First-principles data

[HSE06 on r²SCAN geometries] cubic GaAs (gallium(III) arsenide) (F-43m), Zn_Ga at the As core of the 90° Shockley partial dislocation, Burgers vector 1/6⟨112⟩, line along ⟨110⟩, glide plane (111), core structure: glide set, with the double-period reconstruction, one defect per 16.0 Å of line (remark: the same calculation in r2SCAN missed its lab check in Si; includes the potential of a charged line, which depends on the cell): segregation energy to the dislocation for charge state -1, sign chosen so that positive means attraction = 0.59 eV
[HSE06 on r²SCAN geometries] hexagonal GaN (gallium(III) nitride) (P6_3mc), Al_Ga at an a-type edge threading dislocation, Burgers vector 1/3⟨11-20⟩, line along [0001], glide plane (1-100), core structure: 8 ring, one defect per 10.4 Å of line (remark: the same calculation in r2SCAN missed its lab check in Si; the clean core has a lower form, which was corrected for; the core shifts or is rebuilt, so it depends on the defects' spacing): defect–dislocation interaction energy, attraction counted as positive, Fermi energy 0.65 eV above the valence band edge = 0.23 eV, defect–dislocation interaction energy, attraction counted as positive, Fermi energy 2.84 eV above the valence band edge = 0.37 eV
[dielectric-dependent r²SCAN hybrid on r²SCAN geometries] cubic Si (elemental silicon) (Fd-3m), K interstitial at the 90° Shockley partial dislocation, Burgers vector 1/6⟨112⟩, line along ⟨110⟩, glide plane (111), core structure: glide set, with the double-period reconstruction, one defect per 15.4 Å of line (remark: the same calculation in r2SCAN missed its lab check): segregation energy to the dislocation for charge state +1, sign chosen so that positive means attraction = 2.88 eV
[r²SCAN on PBEsol geometries] cubic Rh (metallic rhodium) (Fm-3m), Rh interstitial at the (1/2)⟨110⟩ dislocation of 60° character, dislocation with b = 1/2⟨110⟩ lying along ⟨110⟩ in the (111) slip plane, defect–image distance 8.0 Å along the line (remark: this method missed its lab check in other metals; may not be converged with the cell's size): Eb to the dislocation, positive if attractive = 4.31 eV
[r²SCAN on PBEsol geometries] cubic W (wolfram) (Im-3m), W-site Co impurity at the mixed dislocation (b = 1/2⟨111⟩, character angle 71°), dislocation with b = 1/2⟨111⟩ lying along ⟨111⟩ in the (110) slip plane, defect–image distance 8.2 Å along the line (remark: this method missed its lab check; relaxed with another moment than this method's): Eb to the dislocation, positive if attractive = 1.27 eV
[DFT (r2SCAN)] SiC (P63mc), interstitial Si at the Si core of the Frank partial of vacancy type, 4H polytype, Burgers vector 1/4[0001], line along ⟨11-20⟩, fault plane (0001), lowest core structure found, one defect per 12.3 Å of line (remark: this method missed its lab check in Si; the core shifts or is rebuilt, so it depends on the defects' spacing): defect–dislocation interaction energy, attraction counted as positive, Fermi energy 0.57 eV above the valence band edge = 5.45 eV, defect–dislocation interaction energy, attraction counted as positive, Fermi energy 1.74 eV above the valence band edge = 7.20 eV
[RPBE on PBEsol geometries] Cu (Fm-3m), interstitial O at the 1/2⟨110⟩ 60° dislocation, Burgers vector 1/2⟨110⟩, line along ⟨110⟩, glide plane (111), one defect per 7.6 Å of line (remark: the same calculation in r2SCAN missed its lab check): Eb to the dislocation, positive if attractive = 0.52 eV
[RPBE on PBEsol geometries] cubic Ir (iridium) (Fm-3m), Pt solute substituting for Ir at the 60° dislocation with Burgers vector 1/2⟨110⟩, dislocation with b = 1/2⟨110⟩ lying along ⟨110⟩ in the (111) slip plane, defect–image distance 8.1 Å along the line (remark: the same calculation in r2SCAN missed its lab check in other metals): Eb to the dislocation, positive if attractive = 0.31 eV
[HSE06 on r²SCAN geometries] Ge (Fd-3m), As on Ge's site at the 30° Shockley partial, Burgers vector 1/6⟨112⟩, line along ⟨110⟩, glide plane (111), core structure: glide set, with its core atoms paired along the line, one defect per 16.1 Å of line (remark: the same calculation in r2SCAN missed its lab check in Si; an electronic state is unsure): segregation energy to the dislocation for charge state +1, sign chosen so that positive means attraction = 0.18 eV
[DFT-PBEsol] cubic Mo (molybdenum) (Im-3m), Mo-site P impurity at the mixed dislocation (b = 1/2⟨111⟩, character angle 71°), dislocation with b = 1/2⟨111⟩ lying along ⟨111⟩ in the (110) slip plane, defect–image distance 8.1 Å along the line (remark: the same calculation in r2SCAN missed its lab check in other metals): Eb to the dislocation, positive if attractive = 1.64 eV
[HSE06 on r²SCAN geometries] hexagonal AlN (aluminium nitride) (P6_3mc), N vacancy at the threading screw (c-type) dislocation, b = [0001], line direction [0001], lowest-energy core found, one defect every 10.0 Å along the line (remark: the same calculation in r2SCAN missed its lab check in Si): defect–dislocation interaction energy, attraction counted as positive, Fermi energy 1.8 eV above the valence band edge = 3.58 eV, defect–dislocation interaction energy, attraction counted as positive, Fermi energy 3.94 eV above the valence band edge = 4.83 eV